Computed values

With r2SCAN on HSE06 geometries, we obtain for a Ga antisite on the N site (GaN) in wurtzite gallium nitride in P63mc (charge 0, spin 1, about C3v symmetry, nucleus: Ga with 4 N at 1.93 to 1.96 Å, 4.98 Å from the atom with the most spin, mean of 6 alike) a ⁶⁹Ga quadrupole coupling constant of -5.66 MHz and a site spin magnetisation (Voronoi-cell integration) of 0.009 electrons.